DFT results

With DFT (r2SCAN), we obtain for the Mo_Ta^0 defect (next to 8 W) in Ta3W3Mo2 (#2) (32-atom supercell) an electronic density of states near the Fermi level (within about 0.4 eV) of 0.473 states/eV per atom.
With hybrid DFT (HSE06), we obtain for the Sb_Mo defect in TiV2MoN4 (#156) (substituted fraction x = 1/4) an electronic density of states near the Fermi level (within about 0.4 eV) of 0.271 states/eV per atom.
With DFT (PBEsol), we obtain for Rb4SiO4 (P-1) an average electron effective mass of 0.42 m0.
Calculations on the Nb_Mo^0 defect (site 1 of 4) in NbMo15 (#221) (niobium-rich, 32 atoms/cell) with DFT (r2SCAN) yield an energy of formation of -0.45 eV.
With DFT (PBEsol), we obtain for the V_Ge^0 defect (site 2 of 4) in Ti4Pt3NiGe4 (#160) (36-atom supercell) (remark: doubtful: the moment doesn't fit the electron count, so bands are partly filled on this k-mesh) a cell spin magnetic moment of 0.819 μ_B and a largest on-site spin moment of 0.107 μ_B.
Calculations on CuInSn (R-3m) with MS0 (remark: doubtful: it includes the strain energy of another functional's geometry) yield a formation enthalpy of -0.07 eV per atom.
With PET-OMAD-S (machine-learned potential), we obtain for Pb12S10TeSe (#12) a K0 of 51 GPa.
With HSEsol, we obtain for Y4NiRu3Ga (#8) (remark: doubtful: it includes the strain energy of another functional's geometry) an energy of mixing ΔE_mix (reference states: Y4Ni4Ga and Y4Ru4Ga, both in space group C2/m) of -10.31 meV atom⁻¹.
With DFT (r2SCAN), we obtain for InAl2P2Sb (#8) a formation enthalpy of -0.46 eV per atom.
With r2SCAN+rVV10, we obtain for the V_Fe^0 defect (next to 4 Fe, 6 Ni and 2 Pd) in Fe6PdNi5 (#65) (36-atom supercell) an electronic density of states near the Fermi level (within about 0.4 eV) of 0.624 states/eV per atom, a spin polarisation of the electronic states near the Fermi level of -56.83 % and a largest on-site spin moment of 3.146 μ_B.
Calculations on the V3Mo4(100) surface (#139) (film thickness 7.6 Å) with DFT-LDA yield an electronic density of states near the Fermi level (within about 0.2 eV) of 0.993 states/eV per atom.
With DFT (r2SCAN), we obtain for GdDyV2O8 (I-4m2) a magnetic moment of 1.00 μB per atom.